Computed values

crystal, space group, functional, result
ZrCuI6, C2, r2SCAN+rVV10, density 4.95 g/cm³; energy above competing phases 34 meV/atom; cohesive energy 3.05 eV/atom
Na3LiS2O8, C2, PBEsol, volume 14.5 Å³ per atom
OsO2F, P21/c, a test of r2SCAN+rVV10's magnetic order (no splitting calculated), mean altermagnetic splitting in HSE06 0.000 eV
FeReB, Pnma, r2SCAN, net moment 0.00 μB per atom